We ran optB88-vdW on Al4AsP3 (Amm2) and found that its ΔEf is -0.71 eV per atom.
We ran r2SCAN+rVV10 on Bi2SSb2Te5 (Pm) (remark: doubtful: it includes the strain energy of another functional's geometry) and found that its ΔEf is -0.20 eV per atom.
We ran PBE on PdN2 (palladium dinitride) (I41/amd) and found that its ΔEf is 1.85 eV per atom.
We ran PBE on BaSrTi2O6 (BST 50/50) (R3m) and found that its ΔEf is -3.09 eV per atom.
We ran PBE on Co5Rh (Pmm2) and found that its ΔEf is 0.03 eV per atom.
When AlCl6Cs2Cu (P4/mmm) is calculated with PET-OMAD-S (machine-learned potential), the ΔEf is -1.50 eV per atom.
We ran LDA on NbTa3Si4 (Pmmm) (remark: doubtful: it includes the strain energy of another functional's geometry) and found that its ΔEf is -0.29 eV per atom.
We ran rev-vdW-DF2 on Ga2PCl (Pmn21) and found that its ΔEf is -0.43 eV per atom.
We ran PBEsol on Rh3W (P63/mmc) and found that its ΔEf is -0.30 eV per atom.
We ran r2SCAN on GeSi3Sn2 (F222) and found that its ΔEf is 0.44 eV per atom.
We ran PBEsol on Mn3Sc3Sn2 (P-6m2) (remark: doubtful: it includes the strain energy of another functional's geometry) and found that its ΔEf is -0.12 eV per atom.
We ran PBEsol on AsGaInSb (R3m) and found that its ΔEf is -0.16 eV per atom.
We ran PBE+D3 on Ge2O8SiSn (Pm) (remark: doubtful: it includes the strain energy of another functional's geometry) and found that its ΔEf is -1.75 eV per atom.
We ran PBE on Ca2ZrTiO6 (P4mm) (remark: doubtful: it includes the strain energy of another functional's geometry) and found that its ΔEf is -3.13 eV per atom.
When Cu4S2SeTe (P3m1) is calculated with PBEsol, the ΔEf is -0.12 eV per atom.
When CoIrMnNi5 (Pmmm) is calculated with PBEsol, the ΔEf is 0.00 eV per atom.
We ran SCAN on CsCl-type titanium monoaluminide and found that its ΔEf is -0.31 eV per atom. Experimentally, TiAl (P4/mmm) has a formation enthalpy of -72.4 kJ/mol (from fcc Al and alpha-Ti).
We ran PBEsol on Zr2VN (P63/mmc) and found that its ΔEf is -0.74 eV per atom.
When Ge2SbAsTe5 (P3m1) is calculated with optB88-vdW, the ΔEf is -0.09 eV per atom.
When GeO4Si (C2/c) is calculated with PBE (remark: doubtful: it includes the strain energy of another functional's geometry), the ΔEf is -2.11 eV per atom.
When GeSc2Se2Te2 (P1) is calculated with PBEsol, the ΔEf is -0.96 eV per atom.
When Hg3PbSeTe3 (P4/mmm) is calculated with PBEsol+D3(BJ) (remark: doubtful: it includes the strain energy of another functional's geometry), the ΔEf is -0.12 eV per atom.
We ran PBEsol on Al6CoCu4Rh (P2/m) and found that its ΔEf is -0.29 eV per atom.
When Cd3SSe5Sn3 (P3m1) is calculated with PBE+D3, the ΔEf is -0.41 eV per atom.
When In5Sn (R32) is calculated with PBE, the ΔEf is 0.02 eV per atom.
When Hf2VMoSi4 (Pmmm) is calculated with PW91 (remark: doubtful: it includes the strain energy of another functional's geometry), the ΔEf is -0.22 eV per atom.
When GeIn2Sb2Te7 (P3m1) is calculated with PET-MAD-S 1.6 (machine-learned potential) (remark: doubtful: it includes the strain energy of another functional's geometry), the ΔEf is -0.23 eV per atom.
We ran MACE-MPA-0+D3(BJ) (machine-learned potential) on HfPtS2Se2 (P2/m) and found that its ΔEf is -0.89 eV per atom.
We ran PBE on CdGeNi4 (P-6m2) (remark: doubtful: it includes the strain energy of another functional's geometry) and found that its ΔEf is 0.01 eV per atom.
When C6GeSi7 (R3m) is calculated with LDA (remark: doubtful: it includes the strain energy of another functional's geometry), the ΔEf is -0.09 eV per atom.
When a sheet of SnSSe is calculated with PBE, the ΔEf is -0.36 eV per atom.
We ran rSCAN on Si2TaTi (Pmm2) (remark: doubtful: it includes the strain energy of another functional's geometry) and found that its ΔEf is -0.38 eV per atom.